Computed values

r²SCAN on r²SCAN+rVV10 geometries gives an F atom (in F3W; bonded to W; accepting an H bond from O; one of 3 alike) of the adsorbed product of the step O-H* + (O)2WF4* → (O)3WF3* + HF (earlier: WF6 binds at O-H and loses F as HF, then the grafted group loses F as HF to another O-H) on a-SiO<sub>2</sub> with OH coverage of 4.1 nm⁻² (areal coverage of 0.69 per square nanometer) (remark: one small patch, and a learned potential made the glass; the surface is metastable, as it has a lower form; the product may have lower forms) a Bader charge on F in the ground state of -0.64 e, a final-state Bader charge of F, including the core-hole charge of 0.03 e, a core-hole-induced increase in the adsorbate's Bader electron count (overestimates CT) of 0.34 and a range (max − min) of F 1s shifts over like atoms in the initial-state approximation of 0.12 eV.
r²SCAN on r²SCAN+rVV10 geometries gives an F atom (bonded to 2 Hf of the surface) of the adsorbed product of the step MoF6 → MoF5* + F* on bare monoclinic HfO2(-111) (coverage 0.76 per nm²) (remark: the product may have lower forms) a Bader charge on F in the ground state of -0.75 e, a final-state Bader charge of F, including the core-hole charge of -0.01 e and a core-hole-induced increase in the adsorbate's Bader electron count (overestimates CT) of 0.15.
r²SCAN on r²SCAN+rVV10 geometries predicts that an F atom (in C5H2F6O2; bonded to C; one of 6 alike) of reacted hexafluoroacetylacetone (enol) (inserted into a surface Si-Si bond) on OH- and H-passivated Si(100)-2×1 (one of each per dimer, OH lining one side of the row and H the other) (areal coverage of 0.85 per square nanometer) (remark: other products may be lower) has a Bader charge on F in the ground state of -0.67 e, a final-state Bader charge of F, including the core-hole charge of 0.06 e, a core-hole-induced increase in the adsorbate's Bader electron count (overestimates CT) of 0.19 and a range (max − min) of F 1s shifts over like atoms in the initial-state approximation of 0.26 eV.
r²SCAN on r²SCAN+rVV10 geometries predicts that an F atom (in a molecule with no bond to the surface; bonded to S; F-S 1.55 Å; one of 2 alike) of intact adsorbed SF4 on amorphous Al2O3 with 7.2 OH per nm² (coverage 0.90 per nm²) (remark: one small patch, and a learned potential made the glass; the surface is metastable, as it has a lower form; partly dissociated, with a bond stretched by over 18%; at best metastable, as a reacted form is lower) has a Bader charge on F in the ground state of -0.66 e.
r²SCAN on r²SCAN+rVV10 geometries gives an F atom (bonded to 3 Ru of the surface; one of 2 alike) of reacted NF3 (split into N (on Ru) and 3 × F (on Ru)) on adsorbate-free Ru (0001) facet (areal coverage of 0.99 per square nanometer) (remark: other products may be lower) a Bader charge on F in the ground state of -0.64 e, a final-state Bader charge of F, including the core-hole charge of -0.04 e, a core-hole-induced increase in the adsorbate's Bader electron count (overestimates CT) of 0.47 and a range (max − min) of F 1s shifts over like atoms in the initial-state approximation of 0.08 eV.
r²SCAN on r²SCAN+rVV10 geometries predicts that an F atom (bonded to Ti of the surface) of adsorbed atomic F on TiN(111), with a full layer of O in the places of the next N, and H on one O in three (coverage 1.08 per nm²) (remark: an idealized termination; a bond of the surface opens; the hole is probably overscreened in this small cell) has a final-state Bader charge of F, including the core-hole charge of 0.01 e and a core-hole-induced increase in the adsorbate's Bader electron count (overestimates CT) of 0.34.